Calculated properties

With SCAN+rVV10, we obtain for YAgS2 (P-421m) (at the lattice parameters of YAgSe2) a theoretical band-gap energy of 1.6 eV.
Calculations on SiSn (P3m1) (+2.4% biaxial strain in the (10-10) plane) with vdW-DF-cx yield a theoretical band-gap energy of 0.0 eV.